DFT results

Crystal; Space group; System; Method; Remark; Result; observed
KAg3Au2; P6/mmm; -; r2SCAN meta-GGA; -; V/N 21.7 A^3/atom; -
LiMgSc6Zr4N12; Fmm2; -; r2SCAN meta-GGA; -; V/N 11.5 A^3/atom; -
K4ZnGa12Sb4P6; I-43m; -; r2SCAN meta-GGA; -; calculated band gap 1.07 eV; -
CuNbO3; R3c, rhombohedral; -; r2SCAN meta-GGA; -; "density ρ 6.12 g/cc; energy relative to competing phases 79 meV per atom; cohesive energy of the solid 5.87 eV per atom"; -
lithium calcium orthophosphate; P31c, trigonal; (11-21)-oriented surface; GGA-PBEsol; perhaps lowered by a distortion; surface energy 0.88 J/m²; -
Bi6MoO12; R-3, rhombohedral; temperature: 900, bands: hse06, carriers: electrons, doping: 19; perturbation theory (r2SCAN); -; electronic relative permittivity εel provided to AMSET 6.6; -
Ca3Mg6SnGeSi3; P63; (11-20) surface; r2SCAN meta-GGA; -; surface energy 0.88 J/m²; -
yttrium tritelluride; Cmcm, orthorhombic; -; r2SCAN meta-GGA; -; bulk modulus B 36 GPa; -
Hf6InSb; Pm-3, cubic; -; r2SCAN meta-GGA; -; net spin moment 0.00 μ_B/atom; -
ZrAuIn; F-43m, cubic; -; HSEsol; -; V/N 21.9 A^3/atom; -
TaRuP; F-43m; -; r2SCAN meta-GGA; -; V/N 16.4 A^3/atom; -
Pd5Ga4O16; C2/m, monoclinic; -; r2SCAN meta-GGA; -; bulk modulus B 64 GPa; -
1T-stannic selenide; P-3m1, trigonal; -; r2SCAN+rVV10; -; net spin moment 0.00 μ_B/atom; -
Al2SeO6; P321, trigonal; -; Boltzmann equation in r2SCAN; -; "r2SCAN BTE coherent share of κ_lat at 300 K 4.11 %; anisotropy factor κ_lat(max)/κ_lat(min) at T = 300 K from the BTE with the r2SCAN meta-GGA 1.09; minimum principal component of κph(300 K) from the BTE at the r²SCAN level 17.72 W m⁻¹ K⁻¹; ⟨Γ/ω⟩ (phonon BTE, r2SCAN, 300 K) 0.72 %; isotropic average of the lattice thermal conductivity tensor at 300 K (Boltzmann transport, r2SCAN meta-GGA) 18.24 W m⁻¹ K⁻¹; average lattice thermal conductivity at 300 K for a grain size of 20 nm (r2SCAN) 5.5 W m⁻¹ K⁻¹"; -
BaSr3Sc2Ga2O10; Ama2; -; a fit to the RPA's screening (on r2SCAN's bands); -; screening parameter 1.35 Å⁻¹; -
alpha-PbSnF4; P4/nmm; -; HSE06 hybrid DFT; -; calculated band gap 4.24 eV; PbSnF4 (fluorite, Fm-3m): band gap 3.5 eV (quenched to room temperature)
NH4Na2Tl3Be2InAlF14; P1, triclinic; -; the Bethe-Salpeter equation (on r2SCAN's bands); -; "Eb^BSE (lowest singlet exciton) 1.056 eV; ΔEST 1254.5 meV; lowest bright exciton oscillator strength for optimally polarised light 2.7 per nm³; total oscillator strength of the lowest bright exciton 0.91 per nm³; energy of the first non-dark singlet exciton relative to the lowest singlet 0.000 meV; E(first bright exciton) − E(S1) 0.000 meV"; -
strontium copper tellurate; I4/m, tetragonal; -; r2SCAN+U; -; bulk modulus B 134 GPa; -
Y4Bi3Te3; P4mm, tetragonal; -; r2SCAN+rVV10; -; bulk modulus B 51 GPa; -
Pb2TiVO6; P4mm, tetragonal; -; r2SCAN+U; -; "density ρ 7.52 g/cc; energy relative to competing phases 6 meV per atom"; -
Tb5P2S3; Immm, orthorhombic; -; r2SCAN, for the best-conducting or the mean polarisation; -; lowest plasmon resonance energy (max-conductivity or avg. polarization) 1.98 eV; -
AgCd3; P63/mmc; -; r2SCAN meta-GGA; -; net spin moment 0.00 μ_B/atom; -
TiVRe2; Fm-3m, cubic; -; GGA-PBEsol; -; bulk modulus B 278 GPa; -
Sc2SbS; Pnma, orthorhombic; -; r2SCAN meta-GGA; -; "modulus of elasticity in shear 52 GPa; Young modulus 130 GPa"; -